{"compound": "dissociative ionization of gas-phase SeHBr by electron impact to give SeH⁺ + Br + 2e⁻", "method": "PBE0-D3(BJ)//ωB97X-D3(BJ)", "remark": "not checked against measurements", "minimum energy thermochemically required for the reaction at 0 K [eV]": 11.94}
{"compound": "the gas-phase dissociative electron attachment e⁻ + Te(tBu)F → TeF⁻ + tBu", "method": "ωB97M-V//ωB97X-D3(BJ)", "remark": "not checked against measurements", "minimum energy thermochemically required for the reaction at 0 K [eV]": -0.02}
{"compound": "reaction C2H5Cl(g) + e⁻ → CH3CHCl⁻(g) + H(g)", "system": "parent molecule: chloroethane", "method": "PBE0-D3(BJ)//ωB97X-D3(BJ)", "remark": "not checked against measurements", "minimum energy thermochemically required for the reaction at 0 K [eV]": 3.61}
{"compound": "the gas-phase dissociative electron attachment e⁻ + 1,4-C6H4F2 → C6H3F2⁻ (SMILES Fc1[c]cc(F)cc1) + H", "system": "parent molecule: 1,4-difluorobenzene", "method": "r2SCAN-D4//ωB97X-D3(BJ)", "remark": "not checked against measurements", "minimum energy thermochemically required for the reaction at 0 K [eV]": 2.91}
{"compound": "RhF2 + Cl⁺ + 2e⁻ channel in the electron ionization of gas-phase RhF2Cl", "method": "CCSD(T)//ωB97X-D3(BJ)", "remark": "not checked against measurements", "minimum energy thermochemically required for the reaction at 0 K [eV]": 14.88}
{"compound": "ZrCl3(OH2) + Cl⁺ + 2e⁻ channel in the electron ionization of gas-phase ZrCl4(OH2)", "method": "PBE0-D3(BJ)//ωB97X-D3(BJ)", "remark": "not checked against measurements", "minimum energy thermochemically required for the reaction at 0 K [eV]": 17.69}
{"compound": "gas-phase dissociative ionization e⁻ + SiHMeCl → SiHCl⁺ + CH3 + 2 e⁻", "method": "ωB97M-V//ωB97X-D3(BJ)", "remark": "not checked against measurements", "minimum energy thermochemically required for the reaction at 0 K [eV]": 11.48}
{"compound": "gas-phase dissociative attachment (e + RuF(CO)2 → CO + RuF(CO)⁻)", "method": "B2GP-PLYP-D3(BJ)//ωB97X-D3(BJ)", "remark": "not checked against measurements", "minimum energy thermochemically required for the reaction at 0 K [eV]": -0.02}
{"compound": "the gas-phase dissociative electron attachment e⁻ + MoOBr3 → MoBr3 + O⁻", "method": "B2GP-PLYP-D3(BJ)//ωB97X-D3(BJ)", "remark": "not checked against measurements", "minimum energy thermochemically required for the reaction at 0 K [eV]": 5.06}
{"compound": "the gas-phase dissociative ionization e⁻ + AlBrI → AlBr + I⁺ + 2 e⁻", "method": "PBE0-D3(BJ)//ωB97X-D3(BJ)", "remark": "not checked against measurements", "minimum energy thermochemically required for the reaction at 0 K [eV]": 12.14}
{"compound": "gas-phase ion-pair formation e⁻ + InEt2Cl → InEt2⁺ + Cl⁻ + e⁻", "method": "ωB97M-V//ωB97X-D3(BJ)", "remark": "not checked against measurements", "minimum energy thermochemically required for the reaction at 0 K [eV]": 6.48}
{"compound": "the gas-phase dissociative ionization e⁻ + AlMe2(SiMe3) → AlMe2 + SiMe3⁺ + 2 e⁻", "method": "CCSD(T)//ωB97X-D3(BJ)", "remark": "not checked against measurements", "minimum energy thermochemically required for the reaction at 0 K [eV]": 9.25}
{"compound": "gas-phase dissociative electron attachment e⁻ + SnCl3(NMe2) → SnCl2(NMe2) + Cl⁻", "method": "B2GP-PLYP-D3(BJ)//ωB97X-D3(BJ)", "remark": "not checked against measurements", "minimum energy thermochemically required for the reaction at 0 K [eV]": -0.29}
{"compound": "the gas-phase dissociative ionization e⁻ + OCH2CF3 → CF3CH2⁺ (rearranged) + O + 2 e⁻", "system": "parent molecule: 2,2,2-trifluoroethoxyl radical", "method": "B2GP-PLYP-D3(BJ)//ωB97X-D3(BJ)", "remark": "not checked against measurements", "minimum energy thermochemically required for the reaction at 0 K [eV]": 12.74}
{"compound": "dissociative ionization of gas-phase Si(CF3)F2 by electron impact to give Si(CF3)F⁺ + F + 2e⁻", "method": "B2GP-PLYP-D3(BJ)//ωB97X-D3(BJ)", "remark": "not checked against measurements", "minimum energy thermochemically required for the reaction at 0 K [eV]": 14.73}
{"compound": "gas-phase dissociative electron attachment e⁻ + GeH2Et → GeHEt + H⁻", "method": "B2GP-PLYP-D3(BJ)//ωB97X-D3(BJ)", "remark": "not checked against measurements", "minimum energy thermochemically required for the reaction at 0 K [eV]": 1.84}
{"compound": "the gas-phase dissociative electron attachment e⁻ + SiPh(OMe) → Si(OMe)⁻ + Ph", "method": "B2GP-PLYP-D3(BJ)//ωB97X-D3(BJ)", "remark": "not checked against measurements", "minimum energy thermochemically required for the reaction at 0 K [eV]": 3.33}
{"compound": "electron-induced heterolytic cleavage SnHCl2 → SnHCl⁺ + Cl⁻ with isomerization of the cation in the gas phase", "method": "PBE0-D3(BJ)//ωB97X-D3(BJ)", "remark": "not checked against measurements", "minimum energy thermochemically required for the reaction at 0 K [eV]": 7.50}
{"compound": "gas-phase dissociative electron attachment e⁻ + C5F12 → n-C4F9 + CF3⁻", "system": "parent molecule: perfluoropentane", "method": "B2GP-PLYP-D3(BJ)//ωB97X-D3(BJ)", "remark": "not checked against measurements", "minimum energy thermochemically required for the reaction at 0 K [eV]": 2.07}
{"compound": "electron-impact dissociative attachment of RuCl3(OH) gas forming RuCl2(OH) and Cl⁻", "method": "CCSD(T)//ωB97X-D3(BJ)", "remark": "not checked against measurements; some of this molecule's thresholds have a large triples correction; a ground state's spin is unsure", "minimum energy thermochemically required for the reaction at 0 K [eV]": -0.99}
{"compound": "the gas-phase dissociative electron attachment e⁻ + SnBr3I → SnBr3⁻ + I", "method": "B2GP-PLYP-D3(BJ)//ωB97X-D3(BJ)", "remark": "not checked against measurements", "minimum energy thermochemically required for the reaction at 0 K [eV]": -1.66}
{"compound": "the gas-phase dissociative ionization e⁻ + In(tBu)3 → In(tBu)2⁺ + tBu + 2 e⁻", "method": "ωB97M-V//ωB97X-D3(BJ)", "remark": "not checked against measurements", "minimum energy thermochemically required for the reaction at 0 K [eV]": 7.64}
{"compound": "gas-phase DEA reaction e⁻ + CrI → Cr + I⁻", "method": "ωB97M-V//ωB97X-D3(BJ)", "remark": "not checked against measurements", "minimum energy thermochemically required for the reaction at 0 K [eV]": -0.28}
{"compound": "the gas-phase dissociative ionization e⁻ + PhEt → CH2Ph⁺ + CH3 + 2 e⁻", "system": "parent molecule: ethylbenzene", "method": "ωB97M-V//ωB97X-D3(BJ)", "minimum energy thermochemically required for the reaction at 0 K [eV]": 10.49}
{"compound": "gas-phase ion-pair formation e⁻ + SiEtF2 → SiF2⁻ + C2H5⁺ + e⁻", "method": "PBE0-D3(BJ)//ωB97X-D3(BJ)", "remark": "not checked against measurements", "minimum energy thermochemically required for the reaction at 0 K [eV]": 9.46}
{"compound": "ReCl + O⁺ + 2e⁻ channel in the electron ionization of gas-phase ReOCl", "method": "ωB97M-V//ωB97X-D3(BJ)", "remark": "not checked against measurements; a ground state's spin is unsure", "minimum energy thermochemically required for the reaction at 0 K [eV]": 20.18}
{"compound": "gas-phase ion-pair formation e⁻ + InMe3(NMe3) → InMe3⁻ + NMe3⁺ + e⁻", "method": "r2SCAN-D4//ωB97X-D3(BJ)", "remark": "not checked against measurements", "minimum energy thermochemically required for the reaction at 0 K [eV]": 7.94}
{"compound": "gas-phase dissociative electron attachment e⁻ + AlMe(acac) → Al(acac) + CH3⁻", "system": "acac: acetylacetonato", "method": "r2SCAN-D4//ωB97X-D3(BJ)", "remark": "not checked against measurements", "minimum energy thermochemically required for the reaction at 0 K [eV]": 2.17}
{"compound": "gas-phase dissociative electron attachment e⁻ + MoPhCl5 → MoPhCl4⁻ + Cl", "method": "PBE0-D3(BJ)//ωB97X-D3(BJ)", "remark": "not checked against measurements", "minimum energy thermochemically required for the reaction at 0 K [eV]": -2.51}
{"compound": "NbCl4(OH2) + Cl⁺ + 2e⁻ channel in the electron ionization of gas-phase NbCl5(OH2)", "method": "ωB97M-V//ωB97X-D3(BJ)", "remark": "not checked against measurements", "minimum energy thermochemically required for the reaction at 0 K [eV]": 15.70}
{"compound": "dissociative ionization of gas-phase ReO3H by electron impact to give ReO2H⁺ + O + 2e⁻", "method": "PBE0-D3(BJ)//ωB97X-D3(BJ)", "remark": "not checked against measurements", "minimum energy thermochemically required for the reaction at 0 K [eV]": 15.96}
{"compound": "Ru(CO)3 + H⁺ + 2e⁻ channel in the electron ionization of gas-phase RuH(CO)3", "method": "B2GP-PLYP-D3(BJ)//ωB97X-D3(BJ)", "remark": "not checked against measurements", "minimum energy thermochemically required for the reaction at 0 K [eV]": 15.89}